Computed values

With RPBE on r²SCAN+rVV10 geometries, we obtain for Ca adatom on free-standing 1H-WSe2 monolayer with a W monovacancy (remark: not checked against measurements; assumes that the spin changes freely; leaving the opening costs more) a barrier to pass through the sheet from its deepest site of 2.26 eV.